Al2TeS2 (Cc)
functional: GGA-PBEsol
remark: doubtful
static dielectric constant: 10.1

MoO3 (P63)
functional: r²SCAN
static dielectric constant: 15.7
experiment: MoO3 (Pnma): static permittivity 17 (at 1 kHz)

RbTlBa2Br6 (R3)
functional: GGA-PBEsol
static dielectric constant: 7.3

K2CdSnS4 (C2), +0.8% uniaxial deformation along [010]
functional: GGA-PBEsol
static dielectric constant: 9.4

InAl4P4Sb (R3m)
functional: GGA-PBEsol
remark: doubtful
static dielectric constant: 11.8

Cs2SeI4 (I4/mmm), (001) biaxial strain, ε = +3%
functional: GGA-PBEsol
static dielectric constant: 7.0

Rb2MgGeO4 (I-4)
functional: r2SCAN+D3(BJ)-ATM
static dielectric constant: 8.4

MgTiTeO6 (P312)
functional: r²SCAN
static dielectric constant: 16.2

YGa4ScN6 (P3m1)
functional: GGA-PBEsol
static dielectric constant: 12.6

K2Mg2PSb (P4mm)
functional: GGA-PBEsol
remark: doubtful
static dielectric constant: 12.4

Ca2PbS3 (P-3m1)
functional: GGA-PBEsol
static dielectric constant: 20.6

K3H2F (Immm), at 4.5 GPa
functional: r2SCAN+D3(BJ)
static dielectric constant: 5.0

Cd2Zn3S2Se3 (Imm2), +1% biaxial strain in the (001) plane
functional: GGA-PBEsol
remark: doubtful
static dielectric constant: 10.5

Li2BeS2 (Ibam)
functional: GGA-PBEsol
static dielectric constant: 15.0

LaLu3O6 (Pmn21), +2% (100) biaxial strain, out-of-plane dimension fixed
functional: GGA-PBEsol
static dielectric constant: 30.7

Rb4Br3I (Cmmm)
functional: r²SCAN
static dielectric constant: 5.0

BeMgCd2Te4 (P-42m)
functional: r²SCAN
static dielectric constant: 9.5

Ra3SrS4 (Cmmm)
functional: r²SCAN
static dielectric constant: 13.7

YNbO4 (Cmc21), in the unit cell of LaNbO4
functional: GGA-PBEsol
static dielectric constant: 89.5

Li2PtO3 (C2/m), +1.5% uniaxial deformation along [100]
functional: GGA-PBEsol
static dielectric constant: 21.5

AlIn3GeO8 (Cm)
functional: GGA-PBEsol
static dielectric constant: 13.3

LiTaIrAl (F-43m), (001) biaxial strain, ε = +4.5%
functional: r2SCAN+D3(BJ)
remark: doubtful
static dielectric constant: 34.1

SrAlGaTe4 (I222)
functional: r2SCAN+D3(BJ)
static dielectric constant: 11.8

InAl2Ga2As5 (Imm2)
functional: GGA-PBEsol
remark: doubtful
static dielectric constant: 14.3